When the (100) SnSc5Te5 surface (C2/m) (12.2 Å thick film) is calculated with HSE12s, the work function is 3.74 eV.

We ran PET-OMAD-S (machine-learned potential) on Bi3In2Ca2 (C2/m) (remark: doubtful: it relaxed to a cell whose proportions differ from the given one's by over 8%; without LO-TO splitting) and found that its highest zone-center phonon is 149 cm⁻¹.

When a scandium atom occupying a zirconium lattice site (14-fold site) in Zr3GeN (Cmcm) (1/18 substitution) is calculated with DFT (PBEsol), the density of states within about 0.4 eV of the Fermi level is 0.491 states/eV per atom.

When a neutral Mg vacancy in Mg2Cr3GaS8 (R-3m) (28-atom cell) is calculated with r2SCAN meta-GGA (remark: not the ground state), the net spin moment of the cell is 16 μB and the largest spin moment on one atom is 2.865 μB.

When a magnesium atom occupying a tin lattice site in cassiterite (tin dioxide) (1/8 substitution) is calculated with MVS, the net spin moment of the cell is 1.969 μB and the largest spin moment on one atom is 0.238 μB.

When GaZnNO (Pmc2_1) is calculated with HSE06 hybrid DFT, the volume is 11.7 Å³ per atom.

When the (110) surface of IrRh3 (Pmmm) (8.8 Å film) is calculated with DFT-LDA, the work function is 5.53 eV.

We ran DFT (PBEsol) on HfZn2O4 (Pbam) and found that its volume is 11.6 Å³ per atom.